First-principles data

| Crystal | Symmetry | Theory | Calculated E_g [eV] | measured |
|---|---|---|---|---|
| BaAu2SnS4 | I222 | r²SCAN+rVV10 | 0.99 | - |
| Cs2KCuCl6 | Fm-3m | DFT-HSE06 | 1.89 | - |
| Na2CaNpSe4 | P2/m, No. 10 | DFT-HSE06 | 1.96 | - |
| BiSbOS2 | P4/nmm, No. 129 | DFT-HSE06 | 0.48 | - |
| FeBrO2 | P2/c, No. 13 | DFT-HSE06 | 0.84 | - |
| Na2SrPbCl6 | R3 | DFT-HSE06 | 5.30 | - |
| Ta3V8W | P3m1, No. 156 | DFT-r2SCAN | 0.00 | - |
| Y7PtBr12 | R-3 | DFT-HSE06 | 0.52 | - |
| K3BiO4 | P-1 | DFT-HSE06 | 2.92 | - |
| Cs2NpO4 | I4/mmm | DFT-HSE06 | 3.33 | - |
| LaTe2S | Cmcm, No. 63 | DFT-HSE06 | 0.00 | - |
| NaBO2 | R-3c | DFT-HSE06 | 6.04 | - |
| CuBe | Pm-3m, No. 221 | DFT-r2SCAN | 0.00 | - |
| Li4Ba3Si2N6 | C2/m, No. 12 | DFT-HSE06 | 2.66 | - |
| MnZrO4 | P2/c | DFT-HSE06 | 3.11 | - |
| TaFeGe | Pnma, No. 62 | DFT-r2SCAN | 0.00 | - |
| orthorhombic Sb2Se3 | Pnma, No. 62 | DFT-HSE06 | 0.89 | band gap 1.15 eV |
| Sr4AlSb4 | P42/nmc | r²SCAN+rVV10 | 0.00 | - |
| RbNa2CrO4 | I-42m | DFT-HSE06 | 2.44 | - |
| KVO2(SeO4)·H2O | P21/c, No. 14 | DFT-HSE06 | 4.49 | - |
| NaAg2PdCl8 | P2/m, No. 10 | DFT-HSE06 | 0.00 | - |
| Ac4IrBr5 | Immm, No. 71 | r²SCAN+rVV10 | 0.00 | - |
| SrPd8Cu4 | I4/mmm, No. 139 | DFT-r2SCAN | 0.00 | - |
| NaCrHf2F11 | P-1, No. 2 | DFT-HSE06 | 4.28 | - |
| LiMgCrF6 | P-31c, No. 163 | DFT-HSE06 | 5.97 | - |
| AcZnAsO | P4/nmm, No. 129 | DFT-HSE06 | 1.10 | - |
| Ca3Mg4Cu2 | C2/m, No. 12 | DFT-r2SCAN | 0.00 | - |
| Rb2CuPu3O12 | P-1, No. 2 | DFT-r2SCAN | 0.46 | - |
| Sr3CaPu2N6 | C2/m, No. 12 | DFT-HSE06 | 1.56 | - |
| K2NaLaBr6 | P21/c, No. 14 | DFT-HSE06 | 5.77 | - |
| BaGeB2S6 | P1, No. 1 | DFT-HSE06 | 3.57 | - |
| Li3Y2PaTe6 | C2/m | DFT-HSE06 | 0.00 | - |